Computed values

formula; symmetry; system; functional; remark; result
monoclinic H₄FeO₂Br₂; C2/m, No. 12; spins up-up-down-down; MVS; -; largest on-site spin moment 3.636 μ_B
triclinic C₃₀H₁₆N₉; P1̄, No. 2; at 2 GPa; HSE06+D3(BJ); doubtful: the run may have ended in a false, metastable or unconverged electronic or spin state; largest on-site spin moment 0.059 μ_B
rhombohedral CdNiC₂O₆; R3̄, No. 148; -; PBEsol; -; largest on-site spin moment 1.595 μ_B
triclinic C₁₂H₁₀CuN₁₂; P1̄, No. 2; +0.75% biaxial strain in the (001) plane; rVV10; -; "largest on-site spin moment 0.617 μ_B; energy difference ΔE with respect to the unstrained lattice 0.107 meV/atom; half-trace of the in-plane stress tensor (compression negative) 0.160 GPa"